Simulation summary

When a free-standing (100) slab of antipolar orthorhombic (Pbca) ZrO2 with 6 cation layers (indexed on a 10.1 × 5.3 × 5.1 Å cell, at +3% biaxial strain, bare) is calculated with r2SCAN+rVV10 (remark: not checked against measurements), the in-plane stress along the 5.24 Å cell edge in the bulk crystal at the same strain (tensile positive) is 10.77 GPa, the normal stress in the film plane at 90° to the 5.24 Å cell edge for bulk material under identical strain (compression negative) is 11.70 GPa and the absolute value of the bulk shear stress τxy at the film's strain (x along the 5.24 Å lattice vector, z along the film normal) is 0.00 GPa.